Simulation summary

DFT-LDA gives the (010) facet of Cu3Co3Ta2 (Cm) (d_slab = 9.0 Å) an electronic density of states near the Fermi level (within about 0.2 eV) of 0.861 states/eV per atom.

r2SCAN+SOC gives Pt5Rh (Cmmm) an electronic density of states near the Fermi level (within about 0.2 eV) of 1.651 states/eV per atom.

r2SCAN+SOC predicts that In2Hf (I41/amd) (remark: doubtful: it includes the strain energy of another functional's geometry) has a formation enthalpy of -0.23 eV/atom.

hybrid DFT (HSE06) predicts that the (010) facet of BiBa2KO5 (Immm) (d_slab = 12.9 Å) has a computed smallest direct gap of 2.548 eV.

MACE-MPA-0 (machine-learned potential) predicts that ZnHgS2 (Cm) has a Voigt–Reuss–Hill shear modulus of 21.84 GPa, a modulus of elasticity (Hill average) of 58.24 GPa, a νH of 0.333, a polycrystalline longitudinal sound velocity of 3.858 km s⁻¹, a polycrystalline shear wave velocity of 1.929 km s⁻¹ and a θD from elastic constants of 225.4 K.

HLE17 predicts that a neutral P monovacancy (site 3 of 5) in GaIn7P5As3 (P3m1) (periodic cell with 48 atoms) (remark: doubtful) has a total spin magnetic moment of the cell of 0.983 μB.

MACE-MPA-0 (machine-learned potential) gives a neutral Co monovacancy (site 3 of 4) in NiCo8Zr3 (Cm) (36-atom supercell, referenced to the pure elements) a ΔEf of 1.91 eV.

r2SCAN+rVV10 gives a Mn-for-Ni substitution (site 3 of 3) in Ni7W (P-6m2) (1-in-21 replacement) (remark: doubtful: the cells may be in different spin or electronic states, so their differences needn't come from the stated change) an electronic density of states near the Fermi level (within about 0.4 eV) of 1.069 states/eV per atom and a total spin magnetic moment of the cell of 6.31 μB.

hybrid DFT (HSE06) predicts that Cs2SeS2 (Cmc21) has a formation enthalpy of -0.90 eV/atom.

hybrid DFT (HSE06) gives trilead tetraoxide (Pb3O4) (Pbam) an a of 7.147 Å, a b of 9.944 Å and a c lattice constant of 3.439 Å.

r2SCAN+rVV10 predicts that the (110) facet of NiPt2Cs2Se4 (Fmmm) (d_slab = 8.5 Å) has a surface energy σ of 0.96 J m-2.

PET-OMat-S (machine-learned potential) predicts that a neutral Cu vacancy in La2Cu3Si (P63/mmc) (36-atom cell, from the pure elements) has a ΔEf of 0.72 eV.